PET-OMAD-S (machine-learned potential) predicts that a (11-20) slab of trigonal ordered AlAs0.5Sb0.5 (#156) (8.4 Å film) has an E_surf of 0.56 J m⁻². PBEsol+D3 predicts that a (100) slab of tetragonal GaIn2As3 (#119) (4.2 Å film) (remark: doubtful: it includes the strain energy of another functional's geometry) has an E_surf of 0.65 J m⁻².